Computed values

gallium zinc oxide (amorphous, 1 Ga per 1 Zn), O atom (bonded to 2 Ga and 2 Zn; 3.88 Å from the defect) at an O vacancy with one H 2.4 Å away (charge -1; as H on metal; the missing O was bonded to 1 Ga and 2 Zn; the metals nearest to the vacant site are Ga at 1.4 Å, Zn at 1.6 Å, Zn at 1.7 Å, Ga at 3.3 Å and Ga at 3.4 Å); r2SCAN (remark: not checked against measurements; a learned potential made the glass; metals trap two of the electrons; without the cell's charged background, about 0.2 eV higher per unit of positive charge; with the core hole its sign may differ); O 1s XPS binding energy shift (initial-state approximation) referenced to the mean of all O sites in the defect-free film -0.44 eV; initial-state O 1s core-level binding energy shift relative to the same atom in the defect-free structure -0.45 eV
amorphous 2:3:1 indium-gallium-zinc oxide, O atom (bonded to 1 In, 1 Ga and 1 Zn; 2.79 Å from the defect) at an O vacancy holding one H (charge +1; as H on metal; the missing O was bonded to 3 In; nearest metals In at 2.0 Å, In at 2.1 Å, In at 2.4 Å, Ga at 3.1 Å and Zn at 3.3 Å); r2SCAN (remark: not checked against measurements; a learned potential made the glass; without the cell's charged background, about 0.2 eV higher per unit of positive charge; with the core hole its sign may differ); O 1s XPS binding energy shift (initial-state approximation) referenced to the mean of all O sites in the defect-free film -0.42 eV; initial-state O 1s core-level binding energy shift relative to the same atom in the defect-free structure 0.23 eV
gallium zinc oxide (amorphous, 1 Ga per 5 Zn), O atom (bonded to 1 Ga and 3 Zn; 2.91 Å from the defect) at an O vacancy with one H 2.6 Å away (charge -1; as H on metal; the missing O was bonded to 1 Ga and 2 Zn; the metals nearest to the vacant site are Zn at 1.4 Å, Zn at 1.5 Å, Zn at 1.8 Å, Ga at 2.5 Å and Zn at 2.9 Å); r2SCAN (remark: not checked against measurements; a learned potential made the glass; it may ionize in a larger cell; metals trap two of the electrons, and in HSE06 such forms are almost never as stable as charge +1; without the cell's charged background, about 0.2 eV higher per unit of positive charge; with the core hole its sign may differ); O 1s XPS binding energy shift (initial-state approximation) referenced to the mean of all O sites in the defect-free film 0.59 eV; initial-state O 1s core-level binding energy shift relative to the same atom in the defect-free structure 0.02 eV
amorphous In-Ga-Zn oxide (In:Ga:Zn = 2:1:2), O atom (bonded to 1 In and 2 Zn; 2.81 Å from the defect) at an O vacancy holding two H (charge +2; as one H on metal and a hydroxyl; the missing O was bonded to 2 In and 1 Zn; nearest metals In at 1.8 Å, Zn at 2.5 Å, Zn at 2.7 Å, In at 2.8 Å and Zn at 3.2 Å); r2SCAN (remark: not checked against measurements; a learned potential made the glass; the structure isn't a minimum in HSE06; includes a lasting rearrangement of the glass; without the cell's charged background, about 0.2 eV higher per unit of positive charge; with the core hole its sign may differ); O 1s XPS binding energy shift (initial-state approximation) referenced to the mean of all O sites in the defect-free film 0.31 eV; initial-state O 1s core-level binding energy shift relative to the same atom in the defect-free structure 0.07 eV
indium gallium oxide (amorphous, 1 In per 5 Ga), O atom (bonded to 3 Ga; 2.69 Å from the defect) at an O vacancy holding one H (charge +1; as H on metal; the missing O was bonded to 4 Ga; nearest metals Ga at 1.9 Å, Ga at 2.2 Å, Ga at 2.3 Å, Ga at 2.5 Å and Ga at 3.3 Å); r2SCAN (remark: not checked against measurements; a learned potential made the glass; without the cell's charged background, about 0.2 eV higher per unit of positive charge; with the core hole its sign may differ); O 1s XPS binding energy shift (initial-state approximation) referenced to the mean of all O sites in the defect-free film 0.70 eV; initial-state O 1s core-level binding energy shift relative to the same atom in the defect-free structure -0.09 eV